First-principles data

Compound & Symmetry & Functional & Heat of formation [eV per atom] \\
\hline
Sr$_4$GeS$_5$ & I4/m, tetragonal & r²SCAN & -1.96 \\
Rb$_2$NaTa$_3$O$_9$ & P$\bar{3}$m1, trigonal & PBEsol & -2.68 \\